At the r²SCAN level, Mg$_2$SnHg$_2$S$_5$ (No. 160) shows a calculated energy band gap of 0.0 eV.
At the PBEsol+DMFT level, TiNb$_3$S$_4$Se$_4$ (No. 156) (3 GPa) shows a calculated energy band gap of 0.0 eV.
According to HSE06, MgCdZn$_2$O$_4$ (No. 119) has a calculated energy band gap of 1.8 eV.
According to vdW-DF3-opt1, TiAl$_2$ (No. 65) has a calculated energy band gap of 0.0 eV.
At the revM06 level, SnHBr$_3$ (No. 173) shows a calculated energy band gap of 6.2 eV.
According to GGA-PBEsol, Pd3Al7 (Im-3m) has a calculated energy band gap of 0.0 eV.
According to r2SCANh, Mg$_2$Sc$_2$O$_5$ (No. 194) (uniaxial ε_[1$\bar{1}$00] = -4.5%, ε$_⊥$ = 0) has a calculated energy band gap of 4.3 eV.
At the HSE12s level, In$_3$Ag$_2$Co$_2$Sb$_3$ (No. 156) (2 GPa) shows a calculated energy band gap of 0.0 eV.
At the HSE06 level, BeHg$_3$STe$_3$ (No. 25) (remark: doubtful) shows a calculated energy band gap of 0.4 eV.
According to GGA-PBEsol, Hg$_3$CdS$_2$Se$_2$ (No. 35) (constrained to the Hg$_3$PbS$_2$Se$_2$ lattice) (remark: doubtful: the gap is so narrow that the bands may be crossed or inverted) has a calculated energy band gap of 0.1 eV.
At the HSE06 level, RhNiZnGa (No. 216) ((110) in-plane biaxial strain of +3.6%) shows a calculated energy band gap of 0.0 eV.
At the PBEsol+DMFT level, CsCl-type CoFe (uniaxial [001] strain of +0.8%) shows a calculated energy band gap of 0.0 eV. Measurements on unstrained CoFe (phase not stated) find a band gap of 0 eV (metallic, no gap).
According to TASK, BeP$_2$ (No. 14) (2.5 GPa) has a calculated energy band gap of 1.4 eV.
At the LDA+SOC level, UNi$_4$Zn (No. 216) (+2.4% biaxial (001) strain at constant perpendicular cell length) shows a calculated energy band gap of 0.0 eV.
According to HSE06+D3(BJ), BiSbP$_2$Te$_6$ (No. 8) ((100) in-plane biaxial strain of -4.5%) (remark: doubtful) has a calculated energy band gap of 0.2 eV.
According to HISS, Nb2Mn2FeAl (Cmcm) has a calculated energy band gap of 0.0 eV.